Simulation summary

w-aluminum nitride, Ca<sub>Al</sub>–Sc<sub>Al</sub> center, charge 0, spin 1/2, about C1 symmetry, nucleus: Al with 4 N at 1.85 to 1.93 Å, 1.93 Å from the atom with the most spin by DD-PBE0 on HSE06 geometries -> ²⁷Al C<sub>Q</sub> 9.74 MHz, integrated spin magnetization in the atom's Voronoi volume -0.001 electrons
alpha-Al2O3 (space group R-3c), Zn on Al's site next to interstitial H, charge -1, spin 1/2, about C3 symmetry, nucleus: Al with 6 O at 1.88 to 1.97 Å and 1 H at 1.95 Å, 1.95 Å from the atom with the most spin by hybrid DFT (HSE06) (remark: this charge is never the stable one) -> ²⁷Al C<sub>Q</sub> 1.07 MHz, η 0.00, integrated spin magnetization in the atom's Voronoi volume 0.002 electrons, s-projected spin magnetization within the atom's PAW sphere -0.003 electrons, atomic p spin population ρ<sub>p</sub> (PAW sphere) -0.001 electrons, d-projected spin magnetization within the atom's PAW sphere 0.005 electrons